First-principles data

monoclinic C6H4N2S4 (space group P21/c) by r²SCAN+rVV10 -> electron band mass 2.10 mₑ
monoclinic Li3PdNp2S6 (space group C2/m) by DFT-r2SCAN -> electron band mass 8.60 mₑ
monoclinic Al2S3 (space group Cc) by DFT-r2SCAN -> electron band mass 0.61 mₑ
trigonal KCaVCl6 (space group P-31c) by r²SCAN+U+rVV10 -> electron band mass 12.00 mₑ
dibasic lead sulfate (Pb3O2(SO4)) (space group P21/m) by r²SCAN+rVV10 -> electron band mass 1.30 mₑ
Gd4Se3S4 (space group C2/m) by r²SCAN+rVV10 -> electron band mass 0.78 mₑ
monoclinic Cs3Ag2PuCl8 (space group C2/m) by r²SCAN+rVV10 -> electron band mass 27.00 mₑ
monoclinic BaCoTeO6 (space group C2) by r²SCAN+U -> electron band mass 17.00 mₑ
trigonal BaOs2O6 (space group P-31m) by DFT-r2SCAN -> electron band mass 4.70 mₑ
trigonal KVAsI6 (space group P312) by r²SCAN+U+rVV10 -> electron band mass 1.30 mₑ
tetragonal NaH4F5 (space group I41/a) by DFT-r2SCAN -> electron band mass 0.63 mₑ
monoclinic KCoMnCl5 (space group C2/c) by r²SCAN+U+rVV10 -> electron band mass 34.00 mₑ
Ba3PtO4 (space group I4/mmm) by DFT-r2SCAN -> electron band mass 0.69 mₑ
tetragonal Cu2MnZrS4 (space group I-42m) by DFT-r2SCAN -> electron band mass 1.90 mₑ
tetragonal CsBr4Cl (space group I41/amd) by r²SCAN+rVV10 -> electron band mass 0.26 mₑ
monoclinic La2FeN3 (space group C2/c) by DFT-r2SCAN -> electron band mass 0.66 mₑ
orthorhombic SrGdCuSe2S (space group Cmcm) by DFT-r2SCAN -> electron band mass 0.62 mₑ
Zn2In2S5 (space group P63mc) by r²SCAN+rVV10 -> electron band mass 0.19 mₑ
orthorhombic SrCr10O15 (space group Cmce) by r²SCAN+U -> electron band mass 9.00 mₑ
hexagonal TlSbO3 (space group P6322) by r²SCAN+rVV10 -> electron band mass 1.70 mₑ
tetragonal PH4Br (space group P4/nmm) by r²SCAN+rVV10 -> electron band mass 0.48 mₑ
triclinic Na2CeNiF8 (space group P-1) by r²SCAN+U -> electron band mass 13.00 mₑ
Cs2Sr(N3)4 (space group Cmcm) by DFT-r2SCAN -> electron band mass 2.50 mₑ
triclinic C26H48Cl2P2Pd (space group P1) by r²SCAN+rVV10 -> electron band mass 4.70 mₑ